{"formula": "Cu2AlBS4", "sg": "I-4", "xc": "DFT (r2SCAN)", "enthalpy of formation [eV atom⁻¹]": -0.70}
{"formula": "Li₃PdCu₃", "sg": "#176", "xc": "DFT (r2SCAN)", "enthalpy of formation [eV atom⁻¹]": -0.12}